DFT results

According to rev-vdW-DF2, the reaction Ru(C2H5)Cp(CO)2* → Ru(C2H5)(CO)2* + (Cp)* on Ru(0001) precovered with 3.1 C2H5 per nm² (1.59 nm² cell) (remark: this method missed its lab check on clean surfaces' barriers; the barrier may be too high, as the path starts above the reactants' lowest state; the path may rise further; any barrier to entering the layer is left out; only an estimate, as no saddle converged) has an apparent activation barrier, referenced to the gas-phase reactant of -1.95 eV.

According to rev-vdW-DF2, the dissociation of adsorbed CH$_3$OH into adsorbed CH$_2$OH and H on C$_6$H$_6$-precovered Mo(110) (1.7 C$_6$H$_6$ per nm²) (1.75 nm² cell) (remark: this method missed its lab check on clean surfaces' barriers; any barrier to entering the layer is left out) has an apparent activation barrier, referenced to the gas-phase reactant of -0.09 eV.

At the rev-vdW-DF2 level, the reaction Ir(MeCp)(chd)* → Ir(chd)* + (MeCp)* on Ir(111) precovered with 7.4 O per nm² (1.61 nm² cell, chd: 1,3-cyclohexadiene) (remark: this method missed its lab check on clean surfaces' barriers; the path may rise further; any barrier to entering the layer is left out; only an estimate, as no saddle converged) shows an apparent activation barrier, referenced to the gas-phase reactant of -0.14 eV.